{"compound": "the reaction Ti(CH3)Cl3* → Ti(CH2)Cl3* + H* on Al-terminated Al3Ti(110)", "method": "r2SCAN+rVV10//rev-vdW-DF2", "remark": "this method puts whole depositions too far uphill", "reaction energy with each species adsorbed separately [eV]": 0.47}
{"compound": "uncovered GaAs (110) crystal face", "system": "etch step (*As)2(*AsCl)GaCl → the surface without it + GaCl(g) (GaCl leaving; once the site has reacted with 1 Cl2), A_cell = 1.35 nm²", "method": "HSE06-D3(BJ)//r2SCAN+rVV10", "remark": "not checked against measurements; it's only for a move to another site", "reaction energy to the adsorbed products, before desorption [eV]": 1.68}
{"compound": "bond scission in adsorbed SiF3I yielding SiF2I* + F* on the Ni/Si termination of NiSi(010) (Miller indices for b < a < c)", "method": "optB88-vdW//rev-vdW-DF2", "remark": "not checked against measurements", "reaction energy with each species adsorbed separately [eV]": -0.99}
{"compound": "amorphous Si2N2O surface with 1.7 NH2/nm², 3.4 OH/nm² and 3.4 NH/nm²", "system": "etch step (*N)(*O)2Si(NH2) + HF(g) + NH3(g) → (*N)(*O)SiF(NH2) + *OH + NH3(g) (HF breaking the Si-O back bond, with NH3 as the proton's relay), fourfold-coordinated Si, initially 1.63/1.64 Å from its O neighbors and 1.71/1.72 Å from its N neighbors, 1.63 Å bond dissociates, 1.18 nm² simulation cell", "method": "r2SCAN+rVV10", "remark": "not checked against measurements; one patch of a glass that a learned potential made; one site of one small amorphous model; the surface is metastable, as it has a lower form", "rxn energy (sep. reactants → sep. products, best site found) [eV]": -0.65}
{"compound": "otherwise clean Si(001)-2×1 with a top layer of Ge", "system": "reaction CH2* → CH* + H* (decomposition of an adsorbed fragment; the group's H moves to a surface Ge atom that is three or more bonds from its site) bridging neighbouring atoms of two dimers in one row (Ge and Ge), A_cell = 2.36 nm²", "method": "r2SCAN+rVV10", "remark": "not checked against measurements; the surface rearranged as it relaxed", "reaction energy (to the product, at the best site found) [eV]": 0.30}
{"compound": "surface reaction SiH4_ad → SiH3_ad + H_ad on Si-terminated MoSi2(112) (tetragonal phase) in the presence of 9.7 coadsorbed F per nm²", "system": "slab cell with a surface area of 1.24 nm²", "method": "r2SCAN+rVV10//rev-vdW-DF2", "remark": "not checked against measurements; the surface itself rearranges; may include a further rebuilding of the surface", "reaction energy with each species adsorbed separately [eV]": -0.13}
{"compound": "NH3* → NH2* + H* on Ru/Si-terminated RuSi(110) (CsCl-type) with 6.2 N per nm² already adsorbed", "system": "slab cell with a surface area of 0.97 nm²", "method": "rev-vdW-DF2", "remark": "not checked against measurements; the surface itself rearranges; an adsorbed state may be short-lived", "reaction energy with each species adsorbed separately [eV]": 0.61}
{"compound": "clean InN(0001) surface with indium adatoms in a (2×2) arrangement", "system": "reaction B(C2H5)3(g) → B(C2H5)2* + C2H5* (dissociative adsorption; B(C2H5)2 goes to the In adatom and C2H5 to the In rest atom) at an adatom and the nearest rest atom (bare In and bare In), in-plane supercell area 1.30 nm²", "method": "r2SCAN+rVV10", "remark": "not checked against measurements", "ΔE_rxn from the separated reactants to the product [eV]": 0.06}
{"compound": "reaction of adsorbed TiBr4 with adsorbed SiI3 to adsorbed TiBr3 and adsorbed SiBrI3 on Si-terminated C49-TiSi2(021) (axes a < c < b)", "method": "optB88-vdW//rev-vdW-DF2", "remark": "this method puts whole depositions too far uphill; an adsorbed state has a lower form, perhaps behind a barrier; the surface itself rearranges; an adsorbate has partly split", "reaction energy with each species adsorbed separately [eV]": 0.17}
{"compound": "amorphous Na2Si2O5", "system": "reaction Na-O + H2 → Na-H + H-O of one molecule with one Na-O bond, mean over 2 typical bonds", "method": "r2SCAN+rVV10", "remark": "this method missed its lab check on reaction energies; a learned potential made the glass; the search is unsure in glasses with a metal; many such bonds gave no path; at some sites the attacked bond doesn't fully break; at some sites it includes a lasting rearrangement of the glass", "energy change on reaction, starting from the free gas and the gas-free glass (negative when favoured) [eV]": 1.54}
{"compound": "CHC(O)O(ads) → CC(O)O(ads) + H(ads) on the Rh(100) surface", "method": "rev-vdW-DF2", "remark": "not checked against measurements", "reaction energy with each species adsorbed separately [eV]": 0.06}
{"compound": "dissociation of adsorbed CoH into adsorbed Co and adsorbed H on Co/Si-terminated CoSi2(110)", "method": "rev-vdW-DF2", "remark": "this method puts whole depositions too far uphill", "reaction energy with each species adsorbed separately [eV]": -0.13}
{"compound": "Zn2SiO4 glass", "system": "reaction Si-O + H2 → Si-H + H-O of one molecule with one Si-O bond, for cleavage of one 1.65 Å bond chosen for its low final-state energy, with attack on Si bound to 4 O and the leaving O bridging 1 Si and 2 Zn at 91° and 111° to the cleaved bond", "method": "r2SCAN on r2SCAN+rVV10 geometries", "remark": "the same calculation in r2SCAN+rVV10 missed its lab check on reaction energies; a learned potential made the glass; other bonds change too; the search is unsure in glasses with a metal; reducing the cations instead may be far more favourable", "energy change on reaction, starting from the free gas and the gas-free glass (negative when favoured) [eV]": 0.34}
{"compound": "CHCHCCH* + O* -> CHCCHC* + OH* on Ir (100)", "method": "optB88-vdW//rev-vdW-DF2", "remark": "not checked against measurements", "reaction energy with each species adsorbed separately [eV]": 0.20}
{"compound": "ZrBr4* + AlI3* → AlBrI3* + ZrBr3* over Al-terminated ZrAl3(110) in the D0_23 structure", "method": "r2SCAN+rVV10//rev-vdW-DF2", "remark": "this method puts whole depositions too far uphill", "reaction energy with each species adsorbed separately [eV]": 1.61}
{"compound": "the reaction CH3N(CH3)CH(O)CHN(CH3)CH3* → CH3N(CH2)CHCH(O)N(CH3)CH3* + H* on Co(0001)", "method": "RPBE//rev-vdW-DF2", "remark": "not checked against measurements", "reaction energy with each species adsorbed separately [eV]": 0.03}
{"compound": "fragmentation of adsorbed CHCHCH into C2H2 and CH adspecies on Al-terminated Ni2Al3(10-11)", "method": "optB88-vdW//rev-vdW-DF2", "remark": "not checked against measurements", "reaction energy with each species adsorbed separately [eV]": -0.72}
{"compound": "surface dissociation step CH3CH(CH3)CH3* + * → CH3C(CH3)CH3* + H* on Al/Ru-terminated RuAl(110)", "method": "r2SCAN+rVV10//rev-vdW-DF2", "remark": "not checked against measurements; the slab's lower magnetic state isn't used", "reaction energy with each species adsorbed separately [eV]": 0.00}
{"compound": "a-Si3N4 with 4.3 NH2/nm² and 4.3 NH/nm²", "system": "etch step (*N)2SiF2 + HF(g) + H2O(g) → (*N)SiF3 + *NH + H2O(g) (HF breaking the Si-N back bond, with H2O as the proton's relay; once the site has reacted with 1 HF), fourfold-coordinated Si, initially 1.59/1.60 Å from its F neighbors and 1.71/1.73 Å from its N neighbors, 1.71 Å bond dissociates, 1.16 nm² simulation cell", "method": "rev-vdW-DF2//r2SCAN+rVV10", "remark": "not checked against measurements; its edge-sharing tetrahedra may be unusually reactive; one patch of a glass that a learned potential made; one site of one small amorphous model; the surface is metastable, as it has a lower form", "overall reaction energy (isolated reactants to isolated products) [eV]": -0.77, "energy of the adsorbed products relative to the separated reactants [eV]": -1.20}
{"compound": "reaction AlH2(dmap)* → AlH2* + dmap* on Al/Cu-terminated θ-CuAl2(101)", "system": "dmap: 1-dimethylamino-2-propoxide", "method": "r2SCAN+rVV10//rev-vdW-DF2", "remark": "this method puts whole depositions too far uphill; a bond is so stretched that an adsorbate may be little more than its pieces", "reaction energy with each species adsorbed separately [eV]": 0.67}
{"compound": "amorphous SiOₓ with x = 1.75 (modelled as Si40O70)", "system": "reaction Si-Si + HBr → Si-Br + H-Si of one molecule with one Si-Si bond, at one 2.3 Å bond picked for a low product, with the attacked Si bonded to 3 O and 1 Si, and the leaving Si to 3 O and 1 Si at angles of 110°, 110° and 111° to the bond", "method": "PBE0-D3(BJ) on r2SCAN+rVV10 geometries", "remark": "the same calculation in r2SCAN+rVV10 missed its lab check on reaction energies; the glass is a bond-switching model", "energy change on reaction, starting from the free gas and the gas-free glass (negative when favoured) [eV]": -0.71}
{"compound": "HCOOH* to HCO* + OH* conversion on a cymene-precovered Ru(0001) surface (0.6 cymene per nm²)", "system": "1.59 nm² cell, cymene: p-cymene", "method": "rev-vdW-DF2", "remark": "not checked against measurements; an adsorbed state may be short-lived", "reaction energy with each species adsorbed separately [eV]": -0.46}
{"compound": "amorphous SnO2", "system": "reaction Sn-O + CH3OH → Sn-OCH3 + H-O of one molecule with one Sn-O bond, at one 2.09 Å bond picked for a low product, with the attacked Sn bonded to 6 O, and the leaving O to 3 Sn at angles of 106° and 124° to the bond", "method": "r2SCAN on r2SCAN+rVV10 geometries", "remark": "the same calculation in r2SCAN+rVV10 missed its lab check on reaction energies; a learned potential made the glass; other bonds change too; the search is unsure in glasses with a metal", "energy change on reaction, starting from the free gas and the gas-free glass (negative when favoured) [eV]": 0.76}
{"compound": "BHOC(CH3)(CHC(CH3)(O))(ads) → BOC(CH3)(CHC(CH3)(O))(ads) + H(ads) on Mo(111)", "method": "rev-vdW-DF2", "remark": "not checked against measurements", "reaction energy with each species adsorbed separately [eV]": -0.06}